Calculated properties

| Crystal | Symmetry | Method | Remark | Net moment [μB per atom] |
|---|---|---|---|---|
| Ag2CuPS4 | I-4, tetragonal | r2SCAN | - | 0.0 |
| PbZrO4 | I41/a, tetragonal | HSEsol | - | 0.0 |
| Y3RuO7 | Amm2, orthorhombic | r2SCAN | - | 0.0 |
| LuCo2 | Fd-3m | LDA | - | 0.0 |
| CuGe2P3 | Cc, monoclinic | r2SCAN | - | 0.0 |
| BaCd2O3 | Pmmn, orthorhombic | HSE06 | - | 0.0 |
| monoclinic FeNbO4 | P2/c, monoclinic | r2SCAN | - | 0.0 |
| CoThI | P-3m1, trigonal | r2SCAN+rVV10 | - | 0.0 |
| aragonite-type SrCO3 | - | r2SCAN | - | 0.0 |
| CePt3Si | P4mm, tetragonal | r2SCAN | the magnetic order is undecided | 0.0 |
| CsAuTe | Pmma | HSE06+D3 | - | 0.0 |
| CuV2O6 | P-1 | r2SCAN+U | the magnetic order is undecided | 0.1 |
| Zr3Co8Cu | R3m | r2SCAN | - | 0.8 |
| CdZn2O3 | Cc, monoclinic | r2SCANh | - | 0.0 |
| MoCoSi | Pnma, orthorhombic | r2SCAN | - | 0.3 |
| V2RhC | P63/mmc | r2SCAN | - | 0.0 |